r2SCAN+SOC run on intermetallic V₄Mo₅ (I4/mmm), (110) facet, slab thickness = 12.9 Å finished: vacuum work function = 4.64 eV
DFT-r2SCAN run on intermetallic Mg₄FeRh₅ (P4/mmm), (101) facet, slab thickness = 6.0 Å finished: vacuum work function = 3.73 eV
BEEF-vdW run on PbSn5Se6 (C2/m), (010) surface, 6.3 Å film finished: vacuum work function = 4.48 eV
r2SCAN+SOC run on SrAs (P-6m2), (11-20) surface, 7.2 Å film finished: vacuum work function = 2.78 eV
HISS run on V3W5 (P4/mmm), (110) surface, 6.5 Å film finished: vacuum work function = 5.11 eV
DFT-PBEsol run on intermetallic Ti₆CoCu (I4/mmm), (100) facet, slab thickness = 6.3 Å finished: vacuum work function = 4.09 eV
rVV10 run on manganese disulfide (MnS₂) (R3̄m), 2D slab, thickness 1 layer finished: vacuum work function = 5.87 eV
DFT-HSE06 run on intermetallic BaCaZn (P4/nmm), (101) facet, slab thickness = 11.1 Å finished: vacuum work function = 2.82 eV
HISS run on intermetallic Sc₄Zr₅ (I4/mmm), (110) facet, slab thickness = 13.5 Å finished: vacuum work function = 2.89 eV
r2SCAN+D3(BJ)-ATM+SOC run on LaPtGeSi (P21/m), (010) surface, 13.0 Å film finished: vacuum work function = 3.87 eV
r2SCAN+rVV10 run on niobium vanadium telluride Nb₃VTe₈, Te-site Sb (next to 2 Nb and 1 V) in a sheet, 12.5% Sb doping (remark: not the ground state; doubtful) finished: vacuum work function = 4.88 eV
DFT-PBEsol run on intermetallic Sc₄HfAl₂ (R3̄m), (101̄1) facet, slab thickness = 4.1 Å finished: vacuum work function = 3.49 eV
DFT-r2SCAN run on intermetallic Ag₉Cu (P4/mmm), (101) facet, slab thickness = 11.3 Å (remark: doubtful) finished: vacuum work function = 4.18 eV
DFT (LDA) run on lanthanum copper silicide La₂CuSi (R3m), (112̄0) facet, slab thickness = 4.2 Å finished: vacuum work function = 3.06 eV
r2SCAN+D3(BJ) run on intermetallic BaIn₂Ga₂ (I4/mmm), (100) facet, slab thickness = 9.5 Å finished: vacuum work function = 3.72 eV
DFT-r2SCAN run on intermetallic Ta₅W (P4/mmm), (101) facet, slab thickness = 12.4 Å finished: vacuum work function = 3.82 eV